r²SCAN+rVV10 run on bilayer of MoSSe (Se-Mo-S from the bottom) on MoSSe (S-Mo-Se from the bottom) with its upper layer shifted 5/12 of the cell's long diagonal from AbA AbA stacking, under a vertical pressure of 4 GPa, sites lettered from the bottom, anions in capitals, AbA BcB is at 1/3 (remark: not checked against measurements) finished: relative stacking enthalpy (AbA BcB set to zero) = 19.62 meV per unit cell, interlayer separation measured between the facing planes of atoms = 2.998 Å, ΔV (top vacuum − bottom vacuum) = -50.3 mV